First-principles data

Q: What does HSE06 on r²SCAN geometries give for interstitial Ca at the perfect screw dislocation in Si [Fd-3m] (Burgers vector 1/2⟨110⟩, line along ⟨110⟩, core structure: glide set, reconstructed with a double period, one defect per 15.4 Å of line) (remark: the same calculation in r2SCAN missed its lab check)?
A: The defect–dislocation binding energy at EF = EV + 0.22 eV, positive for attraction is 2.04 eV and the defect–dislocation binding energy at EF = EV + 0.95 eV, positive for attraction is 2.47 eV.